DFT results

[r2SCAN] NbP (I4₁md): colour CIELAB (L*) = 76, colour CIELAB (a*) = 1, colour CIELAB (b*) = 4, colour CIELAB (C*) = 4